Simulation summary

According to DFT (PBEsol), the (11-20) surface of YZrHCl (R3m) (7.0 Å film) has a specific surface energy of 0.76 J/m².

At the hybrid DFT (HSE06) level, the (100) facet of AgCuSb (P4/nmm, no. 129) (d_slab = 12.5 Å) (remark: doubtful: it includes the strain energy of another functional's geometry) shows a specific surface energy of 0.65 J/m².

According to TM, the (11-20) facet of Mg6Pd2Zn (P-3m1, no. 164) (d_slab = 9.2 Å) (remark: doubtful: it includes the strain energy of another functional's geometry) has a specific surface energy of 1.07 J/m².

At the DFT (PBEsol) level, the (10-10) facet of BaLa2Se3 (P-3m1, no. 164) (d_slab = 15.0 Å) shows a specific surface energy of 1.17 J/m².

At the PET-MAD-S 1.6 (machine-learned potential) level, the (100) surface of V5Mo (Cmmm) (8.5 Å film) shows a specific surface energy of 2.80 J/m².

According to DFT (r2SCAN), the (10-10) facet of Cu2GePd6 (P-62m, no. 189) (d_slab = 18.8 Å) has a specific surface energy of 1.49 J/m².

At the DFT (r2SCAN) level, the (11-20) facet of AlAs3GaIn (P3m1, no. 156) (d_slab = 8.2 Å) shows a specific surface energy of 0.65 J/m².

At the DFT (r2SCAN) level, the (110) facet of Cu5Rh (P4/mmm, no. 123) (d_slab = 3.7 Å) shows a specific surface energy of 1.90 J/m².

According to DFT (PBEsol), the (001) facet of BaGe2In4 (P42/mnm, no. 136) (d_slab = 4.5 Å) has a specific surface energy of 0.57 J/m².

According to r2SCAN+D3(BJ)-ATM+SOC, the (100) facet of Cu2Si2Sr (I4/mmm, no. 139) (d_slab = 8.3 Å) (remark: doubtful: it includes the strain energy of another functional's geometry) has a specific surface energy of 1.36 J/m².

At the r2SCAN+D3(BJ)-ATM level, the (010) facet of Mo3Nb2Ti (Cmm2, no. 35) (d_slab = 9.0 Å) shows a specific surface energy of 2.82 J/m².

According to DFT (r2SCAN), the (11-20) facet of ordered In0.6Al0.4P0.6Sb0.4 (R3m, no. 160) (d_slab = 6.3 Å) has a specific surface energy of 0.62 J/m².

At the PET-OMAD-S (machine-learned potential) level, the (100) facet of MoNbW4 (C2/m, no. 12) (d_slab = 15.5 Å) shows a specific surface energy of 3.56 J/m².

According to MS-B86bl, the (110) surface of CrIr2Zn (P4/mmm) (5.8 Å film) (remark: doubtful: it includes the strain energy of another functional's geometry) has a specific surface energy of 2.84 J/m².

According to DFT (PBEsol), the (11-20) facet of HfPo (P63/mmc, no. 194) (d_slab = 5.6 Å) has a specific surface energy of 0.82 J/m².

According to hybrid DFT (HSE06), the (100) facet of Ag5Zr (C2/m, no. 12) (d_slab = 13.1 Å) (remark: doubtful: it includes the strain energy of another functional's geometry) has a specific surface energy of 1.08 J/m².